r²SCAN+rVV10 gives Al2Se3 [Imm2] a net magnetization of 0.00 μB/atom.
r²SCAN+rVV10 gives Cl1 Ga1 O1 [#63] a net magnetization of 0.00 μB/atom.
GGA-PBE gives Al1 Ga1 Sc6 [#187] a net magnetization of 0.28 μB/atom.
r²SCAN gives Ba1 Mg1 Si1 [#109] a net magnetization of 0.00 μB/atom.
HSE predicts that Sr3Al2P4 [C2/c] has a net magnetization of 0.00 μB/atom.
GGA-PBE gives BeCdP2Se [P21/c] a net magnetization of 0.00 μB/atom.
r²SCAN predicts that Be1 Cs1 F3 [#62] has a net magnetization of 0.00 μB/atom.
r²SCAN+rVV10 predicts that Co2 N4 Sc1 Ta1 [#164] has a net magnetization of 0.00 μB/atom.
r²SCAN+U gives Ni7 O8 [#65] a net magnetization of 0.00 μB/atom.
GGA-PBE gives La2MoO6 [C2/c] a net magnetization of 0.00 μB/atom.
r²SCAN+U gives YNiMn2O6 [Immm] a net magnetization of 0.60 μB/atom.
r²SCAN predicts that In2 Po4 Ra1 [#70] has a net magnetization of 0.00 μB/atom.
r²SCAN gives Hf1 Li1 S3 Sc1 [#156] a net magnetization of 0.00 μB/atom.
GGA-PBEsol predicts that C1 Cl2 O3 Tl4 [#38] has a net magnetization of 0.00 μB/atom.
r²SCAN predicts that La6Co13Sb [I4/mcm] has a net magnetization of 1.02 μB/atom.
r²SCAN gives Hg9Te [P21] a net magnetization of 0.00 μB/atom.
r²SCAN predicts that TaCoSi [Pnma] has a net magnetization of 0.00 μB/atom.
r²SCANh predicts that NaAlS2 [R-3m] has a net magnetization of 0.00 μB/atom.
r²SCAN gives Au1 In1 Lu2 [#225] a net magnetization of 0.00 μB/atom.
r²SCAN+U gives Cl6 Cu4 S1 V1 [#216] a net magnetization of 0.08 μB/atom.
GGA-PBE gives Ge3 Sm2 Zn6 [#189] (remark: 4f moments left out) a net magnetization of 0.00 μB/atom.
r²SCAN+U predicts that La2 Mn1 O6 Ru1 [#148] has a net magnetization of 0.30 μB/atom.
r²SCAN+rVV10 gives Mg3SbAs [R3m] a net magnetization of 0.00 μB/atom.
r²SCAN+rVV10 predicts that As1 Cs1 Mg1 Sb1 [#139] has a net magnetization of 0.00 μB/atom.
r²SCAN gives C2 Li2 O6 Zn1 [#2] a net magnetization of 0.00 μB/atom.
r²SCAN+U predicts that As3 Mn3 Na2 O12 [#15] (remark: the magnetic order is undecided) has a net magnetization of 0.70 μB/atom.
r²SCANh gives MgCdO2 [R-3m] a net magnetization of 0.00 μB/atom.
r²SCAN+U predicts that Nb1 O6 Re1 [#146] has a net magnetization of 0.00 μB/atom.
HSE06+D3 gives Ca1 Ge1 O1 S1 Te1 [#19] a net magnetization of 0.00 μB/atom.
r²SCAN+U predicts that Fe2GaMoO6 [Pna21] has a net magnetization of 0.00 μB/atom.
HSEsol gives rock-salt KBr a net magnetization of 0.00 μB/atom.
r²SCAN+U predicts that SrCoGe2O6 [C2/m] (remark: the magnetic order is undecided) has a net magnetization of 0.30 μB/atom.